DFT results

Calculations on a surface Ta atom (bonded to 4 N, and to O of the adsorbate; level with the adsorbate-free surface's top heavy atom) beside reacted O3 (split into 3 × O (on Ta)) on TaN(100) (cubic, clean, distorted) (coverage 0.65 per nm²) with RPBE ΔSCF on r²SCAN+rVV10 geometries (remark: its lab check passed, but had no case like this; the thin slab distorts; the surface is metastable, as it has a lower form; the slab is probably too thin, so it may be 0.4 eV off; other products may be lower) yield a tantalum 4f7/2 core-electron binding energy shift (ΔCEBE) from the same level in the substrate of 0.26 eV. Calculations on a Ta atom (bonded to 5 Cl, and to O of the surface) of intact adsorbed TaCl5 on CH$_{3}$-terminated amorphous SiO$_{2}$ (4.1 Si-CH$_{3}$ nm⁻²) (coverage 0.69 per nm²) with r²SCAN ΔSCF on r²SCAN+rVV10 geometries (remark: not checked against measurements; one small patch, and a learned potential made the glass; less sure for a transition metal in a compound) yield a Ta 4f7/2 core-level shift with respect to Ta bound to 5 Cl atoms in gaseous TaCl$_{5}$ of -1.40 eV, a ΔBE_initial(Ta 4f7/2) vs. Ta bonded to 5 Cl in TaCl$_{5}$(g) of -0.62 eV and a final-state contribution to the Ta 4f7/2 core-level shift relative to Ta bonded to 5 Cl in gas-phase TaCl$_{5}$ of -0.78 eV.